Crystal, Symmetry, Case, Theory, RPBE molecular adsorption energy of CO2 [eV]
CdCa2As2, Cm, (010) surface, RPBE, -1.91
Nb3CrS6, P6322, (0001) surface, RPBE, -0.25
CuRhCa, Pnma, (101) surface, RPBE, -1.95
CuHfGe2, P4/nmm, (112) surface, RPBE, -0.22
TiCoO3, R-3, (0001) surface, RPBE, -0.08
ErAu2, I4/mmm, (110) surface, RPBE, -0.48
Sn3NiSr, I4mm, (100) surface, RPBE, -0.59
TiZnAl2, P4/mmm, (111) surface, RPBE, -0.36